Relaxed structures from a DFT study of these cases:
- the reaction Ga(dmae)2* + Hdmae(g) → Ga(dmae)3* + H* (on O) (dmae = 2-dimethylaminoethoxide) at a top Ga atom (originally bonded to 3 O) on bare β-Ga2O3(010)
- the reaction Ga(dmae)3* + 3 H* (on O) → Ga vacancy holding 3 H + Ga(dmae)3(g) (dmae = 2-dimethylaminoethoxide) at a top Ga atom (originally bonded to 3 O) on bare β-Ga2O3(010)
- the reaction Ga* + 3 Hdmae(g) → Ga vacancy holding 3 H + Ga(dmae)3(g) (dmae = 2-dimethylaminoethoxide) at a top Ga atom (originally bonded to 3 O) on bare β-Ga2O3(010)
- the etch reaction 1/2 Ga2O3(s) + 3 Hdmae(g) → Ga(dmae)3(g) + 1.5 H2O(g) (dmae = 2-dimethylaminoethoxide) of bulk Ga2O3 (C2/m)
- a top Ga atom (originally bonded to 3 O) carrying 2 dmae (the surface has 2 H on its O atoms; dmae = 2-dimethylaminoethoxide) on bare β-Ga2O3(010)
- a top Ga atom (originally bonded to 3 O) carrying 3 dmae (the surface has 3 H on its O atoms; dmae = 2-dimethylaminoethoxide) on bare β-Ga2O3(010)

They can include metastable forms and reference structures, such as a clean host or a free molecule. Learned potentials proposed many of the starting structures, and made any amorphous part.

A slab (C12Ga48H33N3O75), relaxed in r2SCAN+rVV10 with the first 40 atoms held:
171
Lattice="11.595 0 0 -2.9132 11.8541 0 0 0 27.5" pbc="T T F"
O 1.456 0.069 6.014
O 7.253 0.069 6.014
O 1.499 3.641 6.036
O 7.296 3.641 6.036
O 4.134 3.983 6
O 9.931 3.983 6
O -1.263 7.878 6
O 4.535 7.878 6
O 1.372 8.219 6.035
O 7.17 8.219 6.035
O 1.416 11.791 6.014
O 7.213 11.791 6.014
Ga 1.415 1.8 6.404
Ga 7.213 1.8 6.404
Ga -0.049 4.481 6.366
Ga 5.748 4.481 6.366
Ga 2.92 7.38 6.366
Ga 8.718 7.38 6.366
Ga 1.456 10.06 6.404
Ga 7.253 10.06 6.404
Ga 4.34 0.983 7.488
Ga 10.137 0.983 7.488
Ga 3.006 4.064 7.471
Ga 8.803 4.064 7.471
Ga -0.135 7.796 7.471
Ga 5.663 7.796 7.471
Ga -1.469 10.877 7.488
Ga 4.329 10.877 7.488
O 0.099 5.854 7.574
O 5.896 5.854 7.574
O 2.772 6.006 7.574
O 8.57 6.006 7.574
O 0.068 2.008 7.723
O 5.866 2.008 7.723
O 2.818 2.07 7.684
O 8.616 2.07 7.684
O 0.053 9.79 7.684
O 5.85 9.79 7.684
O 2.803 9.852 7.722
O 8.6 9.852 7.722
O 4.209 4.063 9.018
O 10.002 4.083 9.036
O -1.312 7.801 9.046
O 4.48 7.787 9.046
O 10.092 0.038 9.137
O 1.57 3.857 9.105
O 7.378 3.875 9.093
O 1.319 7.998 9.118
O 7.12 8.01 9.141
O -1.421 11.812 9.117
O 4.366 11.828 9.13
O 4.306 0.034 9.158
Ga 1.337 1.859 9.244
Ga 7.125 1.875 9.211
Ga 0.033 4.91 9.185
Ga 5.821 4.904 9.153
Ga 2.862 6.954 9.171
Ga 8.658 6.968 9.176
Ga 1.558 9.987 9.252
Ga 7.336 9.991 9.292
Ga 3.011 3.981 10.478
Ga 8.815 4.056 10.491
Ga -0.116 7.836 10.509
Ga 5.663 7.874 10.529
O 2.821 5.89 10.639
O 5.911 5.97 10.62
O 5.866 9.781 10.632
Ga 10.132 0.999 10.715
O 0.138 1.887 10.716
O 5.918 1.912 10.687
O 2.788 2.047 10.663
O 8.572 2.07 10.66
O 0.08 5.938 10.685
O 8.649 5.97 10.695
O 0.132 9.783 10.686
Ga -1.441 10.819 10.665
Ga 4.367 10.846 10.694
Ga 4.324 0.985 10.76
O 2.758 9.961 10.763
O 8.512 10.014 10.816
O 7.35 3.938 11.997
O 4.277 4.011 11.953
O 10.085 4.028 12.006
O -1.351 7.892 12.043
Ga 7.154 1.952 12.142
O 1.519 3.853 12.112
Ga 5.804 4.949 12.134
O 4.482 7.712 12.069
O 1.436 7.936 12.119
Ga 2.902 6.8 12.241
O -1.27 11.836 12.198
O 7.271 0.04 12.265
O 10.014 0.1 12.331
Ga 1.24 1.863 12.313
Ga 0.043 4.971 12.287
Ga 8.693 6.957 12.274
O 7.211 8.051 12.301
Ga 1.622 9.929 12.309
O 4.383 0.005 12.39
Ga 7.521 10.066 12.536
Ga 2.995 4.03 13.306
Ga 8.777 4.132 13.28
Ga -0.029 7.739 13.338
O 5.796 2.24 13.526
Ga 5.655 7.891 13.468
O 5.885 9.732 13.624
O 0.069 1.938 13.731
O 2.901 2.278 13.731
O 8.512 2.38 13.692
O 6.031 5.957 13.692
O 0.218 9.535 13.707
O 3.127 9.606 13.669
Ga -1.195 10.769 13.73
O 2.965 5.772 13.751
O 8.535 5.852 13.783
O -0.021 6.005 13.794
Ga 10.011 1.249 13.864
H 7.049 5.907 13.863
O 8.756 10.095 13.942
Ga 4.514 10.992 13.852
Ga 4.321 1.032 13.995
H 6.392 2.165 14.281
H 2.467 7.933 14.698
O 2.694 0.065 14.909
H 2.185 0.895 14.892
C 2.826 8.953 14.895
O 5.833 0.013 14.966
O 8.765 0.126 14.951
H 2.024 9.486 15.416
N 5.035 7.824 15.532
H -0.975 3.974 15.617
H 3.603 6.278 15.621
H 5.751 3.832 15.681
H 6.767 9.026 15.734
H 0.754 2.365 15.825
C 4.029 8.874 15.831
H 4.556 9.828 15.849
H 5.269 5.777 15.884
H 8.949 3.526 16.046
H 6.741 2.424 16.073
H 3.339 3.772 16.118
C 4.542 6.551 16.098
H 7.001 7.299 16.058
H 7.353 11.12 16.081
N 10.35 1.973 16.178
N 4.655 2.138 16.244
C 6.324 8.144 16.194
C 6.398 11.649 16.214
C 10 3.386 16.3
C 5.908 0.047 16.373
H 0.438 0.74 16.437
C 5.845 2.98 16.353
C 0.159 1.791 16.531
H 6.886 0.433 16.675
H 2.619 2.256 16.676
C 3.502 2.883 16.731
H 2.898 10.899 16.812
H 5.733 10.992 16.784
H 3.86 0.367 16.943
H 3.67 8.708 16.856
C 4.813 0.895 16.994
C 9.498 1.093 16.977
H 8.525 1.57 17.103
H 4.427 6.669 17.183
H 10.166 3.761 17.322
H 6.169 8.305 17.268
H 5.981 3.344 17.384
H 0.345 2.12 17.567
H 3.648 3.203 17.775
H 9.92 0.916 17.979
H 5.058 1.085 18.054

A slab (C12Ga48H33N3O75), relaxed in r2SCAN+rVV10 with the first 40 atoms held:
171
Lattice="11.595 0 0 -2.9132 11.8541 0 0 0 27.5" pbc="T T F"
O 1.456 0.069 6.014
O 7.253 0.069 6.014
O 1.499 3.641 6.036
O 7.296 3.641 6.036
O 4.134 3.983 6
O 9.931 3.983 6
O -1.263 7.878 6
O 4.535 7.878 6
O 1.372 8.219 6.035
O 7.17 8.219 6.035
O 1.416 11.791 6.014
O 7.213 11.791 6.014
Ga 1.415 1.8 6.404
Ga 7.213 1.8 6.404
Ga -0.049 4.481 6.366
Ga 5.748 4.481 6.366
Ga 2.92 7.38 6.366
Ga 8.718 7.38 6.366
Ga 1.456 10.06 6.404
Ga 7.253 10.06 6.404
Ga 4.34 0.983 7.488
Ga 10.137 0.983 7.488
Ga 3.006 4.064 7.471
Ga 8.803 4.064 7.471
Ga -0.135 7.796 7.471
Ga 5.663 7.796 7.471
Ga -1.469 10.877 7.488
Ga 4.329 10.877 7.488
O 0.099 5.854 7.574
O 5.896 5.854 7.574
O 2.772 6.006 7.574
O 8.57 6.006 7.574
O 0.068 2.008 7.723
O 5.866 2.008 7.723
O 2.818 2.07 7.684
O 8.616 2.07 7.684
O 0.053 9.79 7.684
O 5.85 9.79 7.684
O 2.803 9.852 7.722
O 8.6 9.852 7.722
O 4.209 4.063 9.017
O 10.002 4.083 9.036
O -1.311 7.801 9.046
O 4.48 7.787 9.045
O 10.092 0.038 9.136
O 1.571 3.857 9.105
O 7.378 3.875 9.093
O 1.319 7.998 9.119
O 7.121 8.01 9.141
O -1.421 11.813 9.117
O 4.367 11.828 9.13
O 4.306 0.034 9.159
Ga 1.337 1.859 9.244
Ga 7.125 1.875 9.211
Ga 0.033 4.91 9.185
Ga 5.822 4.904 9.153
Ga 2.862 6.954 9.172
Ga 8.659 6.968 9.176
Ga 1.558 9.988 9.252
Ga 7.336 9.991 9.291
Ga 3.012 3.981 10.478
Ga 8.814 4.056 10.49
Ga -0.115 7.836 10.509
Ga 5.663 7.874 10.528
O 2.822 5.89 10.64
O 5.911 5.971 10.619
O 5.866 9.781 10.631
Ga 10.132 1 10.713
O 0.139 1.887 10.716
O 5.918 1.912 10.688
O 2.788 2.047 10.664
O 8.572 2.071 10.659
O 0.08 5.938 10.686
O 8.65 5.97 10.695
O 0.132 9.783 10.686
Ga -1.44 10.819 10.664
Ga 4.368 10.846 10.695
Ga 4.324 0.983 10.763
O 2.758 9.962 10.765
O 8.513 10.013 10.814
O 7.349 3.939 11.996
O 4.277 4.011 11.953
O 10.085 4.027 12.007
O -1.35 7.893 12.044
Ga 7.154 1.951 12.141
O 1.517 3.853 12.113
Ga 5.804 4.95 12.133
O 4.484 7.711 12.068
O 1.436 7.936 12.12
Ga 2.902 6.801 12.241
O -1.269 11.835 12.197
O 7.272 0.04 12.266
O 10.015 0.101 12.327
Ga 1.241 1.862 12.313
Ga 0.042 4.972 12.287
Ga 8.694 6.958 12.275
O 7.212 8.05 12.301
Ga 1.625 9.929 12.312
O 4.385 0.006 12.395
Ga 7.522 10.067 12.534
Ga 2.993 4.032 13.304
Ga 8.775 4.132 13.279
Ga -0.028 7.739 13.339
O 5.797 2.239 13.529
Ga 5.658 7.892 13.467
O 5.886 9.734 13.621
O 0.074 1.928 13.737
O 2.902 2.279 13.729
O 8.511 2.378 13.687
O 6.031 5.957 13.691
O 0.22 9.535 13.71
O 3.131 9.603 13.67
Ga -1.195 10.768 13.729
O 2.965 5.773 13.752
O 8.534 5.851 13.783
O -0.021 6.006 13.794
Ga 10.012 1.25 13.859
H 7.049 5.907 13.861
O 8.758 10.091 13.939
Ga 4.517 10.994 13.854
Ga 4.32 1.035 14.001
H 6.398 2.162 14.28
H 2.474 7.931 14.704
O 2.69 0.067 14.909
H 2.179 0.897 14.887
C 2.833 8.952 14.898
O 5.85 0.009 14.966
O 8.782 0.126 14.952
H 2.034 9.485 15.421
N 5.047 7.826 15.531
H 10.579 4.013 15.618
H 3.63 6.267 15.612
H 5.696 3.824 15.673
H 6.772 9.039 15.733
H 0.732 2.429 15.834
C 4.039 8.873 15.831
H 4.566 9.828 15.849
H 5.299 5.785 15.898
H 8.91 3.541 16.033
H 7.019 7.313 16.049
H 6.714 2.438 16.072
H 3.283 3.716 16.121
C 4.561 6.551 16.098
H 7.375 11.151 16.097
N 10.333 2.009 16.181
N 4.634 2.11 16.239
C 6.337 8.153 16.191
C 6.411 11.667 16.22
C 5.807 2.976 16.348
C 9.961 3.416 16.296
C 5.929 0.045 16.372
H 0.437 0.804 16.452
C 0.142 1.851 16.541
H 6.899 0.453 16.672
H 2.599 2.184 16.682
C 3.468 2.831 16.732
H 2.942 10.897 16.814
H 5.753 11.004 16.789
H 3.874 0.322 16.935
H 3.682 8.707 16.857
C 4.816 0.87 16.99
C 9.49 1.119 16.978
H 8.509 1.583 17.097
H 4.432 6.673 17.181
H 10.112 3.797 17.319
H 6.183 8.308 17.266
H 5.932 3.345 17.378
H 0.32 2.187 17.576
H 3.613 3.152 17.776
H 9.908 0.953 17.983
H 5.053 1.067 18.05

A slab (C12Ga48H33N3O75), relaxed in r2SCAN+rVV10 with the first 40 atoms held:
171
Lattice="11.595 0 0 -2.9132 11.8541 0 0 0 27.5" pbc="T T F"
O 1.456 0.069 6.014
O 7.253 0.069 6.014
O 1.499 3.641 6.036
O 7.296 3.641 6.036
O 4.134 3.983 6
O 9.931 3.983 6
O -1.263 7.878 6
O 4.535 7.878 6
O 1.372 8.219 6.035
O 7.17 8.219 6.035
O 1.416 11.791 6.014
O 7.213 11.791 6.014
Ga 1.415 1.8 6.404
Ga 7.213 1.8 6.404
Ga -0.049 4.481 6.366
Ga 5.748 4.481 6.366
Ga 2.92 7.38 6.366
Ga 8.718 7.38 6.366
Ga 1.456 10.06 6.404
Ga 7.253 10.06 6.404
Ga 4.34 0.983 7.488
Ga 10.137 0.983 7.488
Ga 3.006 4.064 7.471
Ga 8.803 4.064 7.471
Ga -0.135 7.796 7.471
Ga 5.663 7.796 7.471
Ga -1.469 10.877 7.488
Ga 4.329 10.877 7.488
O 0.099 5.854 7.574
O 5.896 5.854 7.574
O 2.772 6.006 7.574
O 8.57 6.006 7.574
O 0.068 2.008 7.723
O 5.866 2.008 7.723
O 2.818 2.07 7.684
O 8.616 2.07 7.684
O 0.053 9.79 7.684
O 5.85 9.79 7.684
O 2.803 9.852 7.722
O 8.6 9.852 7.722
O 4.209 4.063 9.018
O 10.002 4.083 9.036
O -1.311 7.801 9.046
O 4.48 7.787 9.045
O 10.092 0.038 9.136
O 1.571 3.857 9.105
O 7.378 3.875 9.093
O 1.32 7.998 9.119
O 7.121 8.009 9.14
O -1.421 11.813 9.116
O 4.366 11.828 9.13
O 4.306 0.034 9.16
Ga 1.337 1.86 9.245
Ga 7.124 1.875 9.211
Ga 0.033 4.91 9.185
Ga 5.822 4.904 9.152
Ga 2.862 6.953 9.172
Ga 8.659 6.968 9.177
Ga 1.559 9.988 9.253
Ga 7.336 9.991 9.29
Ga 3.012 3.981 10.478
Ga 8.814 4.055 10.49
Ga -0.115 7.837 10.509
Ga 5.664 7.874 10.528
O 2.821 5.89 10.641
O 5.911 5.971 10.618
O 5.867 9.781 10.63
Ga 10.132 1.002 10.711
O 0.139 1.888 10.717
O 5.917 1.911 10.689
O 2.788 2.046 10.665
O 8.572 2.071 10.658
O 0.079 5.939 10.685
O 8.65 5.97 10.696
O 0.132 9.783 10.686
Ga -1.44 10.818 10.663
Ga 4.368 10.847 10.696
Ga 4.324 0.982 10.765
O 2.758 9.964 10.766
O 8.513 10.012 10.813
O 7.347 3.938 11.995
O 4.276 4.011 11.953
O 10.085 4.026 12.008
O -1.349 7.893 12.044
Ga 7.152 1.951 12.142
O 1.516 3.854 12.113
Ga 5.803 4.951 12.132
O 4.485 7.711 12.068
O 1.437 7.936 12.12
Ga 2.903 6.801 12.242
O -1.268 11.834 12.196
O 7.273 0.041 12.266
O 10.015 0.101 12.324
Ga 1.243 1.861 12.313
Ga 0.041 4.973 12.287
Ga 8.694 6.958 12.275
O 7.212 8.05 12.299
Ga 1.627 9.929 12.315
O 4.385 0.006 12.4
Ga 7.522 10.067 12.532
Ga 2.992 4.034 13.303
Ga 8.773 4.131 13.279
Ga -0.027 7.739 13.34
O 5.796 2.238 13.535
Ga 5.66 7.894 13.465
O 5.886 9.736 13.617
O 0.078 1.922 13.74
O 2.9 2.28 13.725
O 8.509 2.376 13.684
O 6.03 5.957 13.69
O 0.221 9.535 13.712
O 3.133 9.6 13.671
Ga -1.195 10.766 13.727
O 2.965 5.774 13.753
O 8.534 5.851 13.783
O -0.021 6.006 13.795
Ga 10.012 1.25 13.855
H 7.047 5.906 13.861
O 8.758 10.087 13.935
Ga 4.519 10.995 13.855
Ga 4.317 1.036 14.007
H 6.401 2.155 14.281
H 2.48 7.929 14.71
O 2.684 0.067 14.907
H 2.17 0.895 14.88
C 2.841 8.95 14.901
O 5.865 0.004 14.965
O 8.798 0.125 14.951
H 2.044 9.485 15.427
N 5.062 7.83 15.53
H 10.547 4.047 15.606
H 3.666 6.25 15.598
H 5.607 3.819 15.663
H 6.773 9.061 15.735
H 0.714 2.478 15.838
C 4.049 8.873 15.831
H 4.575 9.829 15.848
H 5.338 5.796 15.919
H 8.881 3.563 16.02
H 7.042 7.335 16.033
H 6.67 2.471 16.076
H 3.189 3.632 16.129
C 4.584 6.552 16.098
H 7.386 11.181 16.123
N 10.316 2.044 16.178
N 4.6 2.075 16.237
C 6.35 8.165 16.187
C 6.417 11.69 16.229
C 5.744 2.98 16.345
C 9.933 3.448 16.285
C 5.956 0.051 16.37
H 0.428 0.854 16.461
C 0.125 1.899 16.544
H 6.914 0.492 16.661
H 2.57 2.078 16.704
C 3.414 2.757 16.741
H 3.005 10.903 16.819
H 5.759 11.026 16.8
H 3.895 0.266 16.934
H 3.695 8.707 16.857
C 4.82 0.841 16.989
C 9.477 1.151 16.975
H 8.49 1.607 17.081
H 4.434 6.68 17.178
H 10.078 3.837 17.306
H 6.199 8.307 17.264
H 5.853 3.358 17.373
H 0.296 2.242 17.578
H 3.562 3.086 17.781
H 5.051 1.047 18.048
H 9.887 1 17.986

A slab (C12Ga48H33N3O75), relaxed in r2SCAN+rVV10 with the first 40 atoms held:
171
Lattice="11.595 0 0 -2.9132 11.8541 0 0 0 27.5" pbc="T T F"
O 1.456 0.069 6.014
O 7.253 0.069 6.014
O 1.499 3.641 6.036
O 7.296 3.641 6.036
O 4.134 3.983 6
O 9.931 3.983 6
O -1.263 7.878 6
O 4.535 7.878 6
O 1.372 8.219 6.035
O 7.17 8.219 6.035
O 1.416 11.791 6.014
O 7.213 11.791 6.014
Ga 1.415 1.8 6.404
Ga 7.213 1.8 6.404
Ga -0.049 4.481 6.366
Ga 5.748 4.481 6.366
Ga 2.92 7.38 6.366
Ga 8.718 7.38 6.366
Ga 1.456 10.06 6.404
Ga 7.253 10.06 6.404
Ga 4.34 0.983 7.488
Ga 10.137 0.983 7.488
Ga 3.006 4.064 7.471
Ga 8.803 4.064 7.471
Ga -0.135 7.796 7.471
Ga 5.663 7.796 7.471
Ga -1.469 10.877 7.488
Ga 4.329 10.877 7.488
O 0.099 5.854 7.574
O 5.896 5.854 7.574
O 2.772 6.006 7.574
O 8.57 6.006 7.574
O 0.068 2.008 7.723
O 5.866 2.008 7.723
O 2.818 2.07 7.684
O 8.616 2.07 7.684
O 0.053 9.79 7.684
O 5.85 9.79 7.684
O 2.803 9.852 7.722
O 8.6 9.852 7.722
O 4.194 4.067 9.012
O 10.005 4.082 9.037
O -1.312 7.818 9.042
O 10.092 0.025 9.123
O 1.549 3.856 9.107
O 7.379 3.877 9.072
O 4.491 7.789 9.069
O 1.319 8.015 9.128
O 7.099 7.996 9.136
O -1.432 11.806 9.118
O 4.376 11.816 9.134
O 4.3 0.039 9.164
Ga 7.135 1.876 9.224
Ga 0.022 4.927 9.195
Ga 5.818 4.898 9.163
Ga 2.863 6.968 9.169
Ga 8.661 6.978 9.164
Ga 7.324 9.978 9.233
Ga 1.33 1.855 9.251
Ga 1.556 9.997 9.262
Ga 2.977 3.996 10.456
Ga 8.809 4.051 10.489
Ga -0.128 7.857 10.518
O 8.577 2.068 10.636
O 2.756 5.907 10.63
Ga 5.676 7.792 10.56
Ga 10.122 1.021 10.681
O 0.148 1.862 10.739
O 5.933 1.905 10.69
O 2.77 2.038 10.661
O 5.873 5.892 10.676
O 0.053 5.966 10.693
O 8.662 5.978 10.67
O 0.125 9.796 10.698
O 5.882 9.789 10.687
O 8.505 9.953 10.743
Ga -1.461 10.799 10.653
Ga 4.355 10.872 10.716
Ga 4.33 1.005 10.763
O 2.741 10.003 10.791
O 4.171 4.049 11.924
O 7.419 3.959 11.945
O 10.093 4.029 12.015
O 1.456 3.85 12.122
O 4.425 7.723 12.063
O -1.395 7.926 12.054
Ga 7.127 1.977 12.236
Ga 5.788 4.778 12.192
Ga 2.857 6.792 12.243
Ga 8.66 6.942 12.249
O 1.407 7.974 12.156
O 7.117 7.981 12.204
Ga 7.268 10.007 12.241
O -1.323 11.775 12.212
O 7.293 0.049 12.288
O 10.036 0.072 12.275
Ga 1.273 1.838 12.333
Ga 0.018 5.003 12.298
O 4.378 0.066 12.45
Ga 1.624 9.976 12.356
Ga 2.924 4.02 13.296
Ga 8.777 4.12 13.288
Ga -0.068 7.775 13.347
O 5.83 2.562 13.431
Ga 5.601 7.833 13.459
O 2.866 2.221 13.639
O 8.569 2.344 13.644
O 5.859 9.697 13.594
O 5.991 5.92 13.683
O 3.105 9.618 13.684
O 8.651 9.859 13.715
Ga 10.049 1.244 13.799
Ga 4.551 1.384 13.849
O 0.139 1.83 13.812
O 2.905 5.763 13.761
O 8.507 5.856 13.763
O -0.06 6.042 13.804
O 0.157 9.584 13.757
Ga -1.265 10.777 13.753
H 7.004 5.881 13.852
Ga 4.555 11.009 13.881
H 8.148 10.165 14.482
H 2.459 7.93 14.707
O 6.118 0.073 14.922
H 1.147 0.737 14.914
C 2.821 8.951 14.902
O 9.141 0.006 14.96
O -1.314 11.783 15.253
H 2.027 9.474 15.446
N 5.05 7.823 15.528
H 10.255 4.446 15.588
H 3.711 6.193 15.554
H 6.458 2.491 15.76
H 5.295 3.788 15.756
H 8.589 3.839 15.84
C 4.03 8.86 15.832
H 6.655 9.152 15.83
H 4.561 9.815 15.864
N 4.451 1.897 15.991
H 3.004 3.432 15.957
H 5.387 5.804 15.952
H 7.073 7.428 15.978
H 0.503 3.011 16.116
C 4.596 6.531 16.092
H 2.386 1.79 16.238
N 10.108 2.439 16.191
C 5.549 2.846 16.237
C 9.617 3.808 16.209
C 6.32 8.187 16.202
C 5.984 0.035 16.318
C 9.391 0.104 16.35
H 0.909 11.829 16.436
C 3.189 2.483 16.459
H 8.191 1.842 16.643
H 7.504 11.618 16.556
C 4.655 0.63 16.71
H 0.243 1.387 16.746
C -0.145 2.404 16.746
H 3.095 10.874 16.73
H 6.79 0.59 16.81
C 9.207 1.522 16.868
H 3.672 8.68 16.854
H 5.803 11.29 16.9
H 9.614 4.236 17.227
H 4.396 6.664 17.162
H 5.684 2.999 17.316
H 6.171 8.234 17.287
H 3.251 2.667 17.54
H 4.63 0.8 17.797
H -0.129 2.794 17.78
H 9.335 1.543 17.967
